DFT results

Within PBEsol, quasi-harmonic to first order, La3Th (space group Pm-3m) is found to have a mean linear thermal expansivity at 300 K calculated with the PBEsol functional of 8.9 ppm/°C, an average linear thermal expansion coefficient from 300 to 1000 K calculated with PBEsol of 9.7 ppm/°C, a PBEsol Grüneisen parameter γ at 300 K of 0.68 and a (∂P/∂T)_V at 300 K from PBEsol of 0.90 MPa/K. Th4Ge3 (space group No. 220) was studied in PBEsol, quasi-harmonic to first order, where its mean linear thermal expansivity at 300 K calculated with the PBEsol functional equals 8.4 ppm/°C, its average linear thermal expansion coefficient from 300 to 1000 K calculated with PBEsol equals 8.8 ppm/°C, its PBEsol Grüneisen parameter γ at 300 K equals 1.39 and its (∂P/∂T)_V at 300 K from PBEsol equals 2.20 MPa/K. Within PBEsol, quasi-harmonic to first order, LaTc2P2 (space group No. 139) is found to have a mean linear thermal expansivity at 300 K calculated with the PBEsol functional of 8.8 ppm/°C, an average linear thermal expansion coefficient from 300 to 1000 K calculated with PBEsol of 9.4 ppm/°C and a PBEsol Grüneisen parameter γ at 300 K of 1.36. La3Sc (space group No. 221) was studied in PBEsol, quasi-harmonic to first order, where its mean linear thermal expansivity at 300 K calculated with the PBEsol functional equals 9.5 ppm/°C, its average linear thermal expansion coefficient from 300 to 1000 K calculated with PBEsol equals 10.3 ppm/°C, its PBEsol Grüneisen parameter γ at 300 K equals 0.71 and its (∂P/∂T)_V at 300 K from PBEsol equals 0.96 MPa/K. Within PBEsol, quasi-harmonic to first order, MoP2 (space group C2/m) is found to have a mean linear thermal expansivity at 300 K calculated with the PBEsol functional of 6.4 ppm/°C, an average linear thermal expansion coefficient from 300 to 1000 K calculated with PBEsol of 7.3 ppm/°C, a PBEsol Grüneisen parameter γ at 300 K of 1.46 and a (∂P/∂T)_V at 300 K from PBEsol of 3.60 MPa/K. MoZn9 (space group No. 164) was studied in PBEsol, quasi-harmonic to first order, where its mean linear thermal expansivity at 300 K calculated with the PBEsol functional equals 17.8 ppm/°C, its average linear thermal expansion coefficient from 300 to 1000 K calculated with PBEsol equals 18.4 ppm/°C, its PBEsol Grüneisen parameter γ at 300 K equals 2.07 and its (∂P/∂T)_V at 300 K from PBEsol equals 5.87 MPa/K. Hf5Ge3C (space group No. 193) was studied in PBEsol, quasi-harmonic to first order, where its mean linear thermal expansivity at 300 K calculated with the PBEsol functional equals 7.8 ppm/°C, its average linear thermal expansion coefficient from 300 to 1000 K calculated with PBEsol equals 8.2 ppm/°C, its PBEsol Grüneisen parameter γ at 300 K equals 1.56 and its (∂P/∂T)_V at 300 K from PBEsol equals 3.57 MPa/K. Within PBEsol, quasi-harmonic to first order, NaSbTe2 (space group R-3m) is found to have a mean linear thermal expansivity at 300 K calculated with the PBEsol functional of 22.6 ppm/°C and a PBEsol Grüneisen parameter γ at 300 K of 1.55.